First-principles data

Crystal; Space group; System; Theory; Remark; Result
GaN; -; tin-fluorine pair (Sn_Ga–Fᵢ), charge +1, C1 symmetry, local vibrational mode: the 3rd highest of 3, mainly a stretch of Ga-F, in a phonon gap; DFT (r2SCAN); its lab check passed, but had no case like this; ν_harm(¹⁵N) − ν_harm(¹⁴N) for substitution of one N at a distance of 2.17 Å from the defect F -5.5 1/cm
cubic Y₂O₃; Ia-3; hafnium-oxygen pair (Hf_Y–Oᵢ), charge -2, C1 symmetry, local vibrational mode: the highest of 3, mainly a stretch of Hf-O; DFT (r2SCAN); its lab check passed, but had no case like this; "harmonic ¹⁶O → ¹⁸O isotope shift for the defect O atom -10.2 1/cm; isotopic shift in harmonic frequency on substituting ¹⁸O for ¹⁶O at a site 2.53 Å from the defect's O -10.1 1/cm"
HfZrO₄; Pc; nitrogen-yttrium pair (N_O–Y_Zr), polar orthorhombic phase, Hf and Zr in alternate (001) planes, charge +3, at a 3-fold site of O, C1 symmetry, local vibrational mode: the 2nd highest of 2, mainly a stretch of O-N; DFT (r2SCAN); its lab check passed, but had no case like this; "Δω_harm (¹⁴N → ¹⁵N at the defect N) -20.4 1/cm; change in harmonic vibrational frequency on ¹⁸O labelling of one ¹⁶O lying 1.36 Å from the N of the defect -15.9 1/cm"